Calculated properties

Ge5Si (P3m1), -0.8% [0001] uniaxial strain by r2SCAN0 (remark: doubtful: the run may have ended in a false, metastable or unconverged electronic or spin state) -> calculated band gap 1.7 eV
ZrLuN2 (R-3m) by HSE06 -> calculated band gap 0.0 eV
SnNiZr2 (P2_1/m) by r2SCAN -> calculated band gap 0.0 eV
InTlBr3 (R3) by DD-r2SCANH -> calculated band gap 2.4 eV